DFT results

crystal & space group & method & remark & magnetic moment [μ_B/atom] \\
\hline
Sr₂YbNbO₆ & P2₁/c & r2SCAN+rVV10 & the magnetic order is undecided & 0.10 \\
PbHfO₃ & I4/m & hybrid DFT (HSE06) & - & 0.00 \\
Ac₂ZnIn & Fm3̄m & DFT (r2SCAN) & the magnetic order is undecided & 0.11 \\
Ba2SnTe3 & C2/c & r2SCAN+rVV10 & - & 0.00 \\
CsSbI₄ & C2/c & r2SCAN+rVV10 & - & 0.00 \\
MgZn2-type YRu₂ & - & DFT (PBEsol) & - & 0.00 \\
LaLuCu2W4O16 & P1 & hybrid DFT (HSE06) & - & 0.00 \\
TlAlTe₂ & I4/mcm & DFT (r2SCAN) & - & 0.00 \\
Zr₇N₈ & P1̄ & r2SCAN+rVV10 & - & 0.00 \\
MnNiP₂ & Pmc2₁ & DFT (r2SCAN) & - & 0.00 \\
Ba₁₆Cu₁₅GaO₂₄ & Cm & DFT (r2SCAN) & - & 0.00 \\
Pt₃Bi₄Te₂ & P2₁ & DFT (PBEsol) & - & 0.00 \\
Mg₂TiO₄ & Cmmm & r2SCAN+U & - & 0.00 \\
W31Ag & Fm-3m & DFT (r2SCAN) & - & 0.00 \\
Ta₁₈AlGe₁₁ & C2 & DFT (r2SCAN) & - & 0.00 \\
Bi₂₄TcAs₇S₄₈ & P1 & r2SCAN+rVV10 & the magnetic order is undecided & 0.03 \\